Computed values

DFT (r2SCAN) gives a neutral phosphorus monovacancy (5-fold site) in tetragonal Ca₂Ir₄ZnP₃ (P4̄m2) (30 atoms per supercell, pure elements as reference) a formation energy of 3.06 eV.
N12 predicts that a neutral cesium monovacancy in tetragonal Cs₂NiCl₅ (I4mm) (32 atoms per supercell, pure elements as reference) (remark: doubtful: it includes the strain energy of another functional's geometry) has a formation energy of 4.62 eV.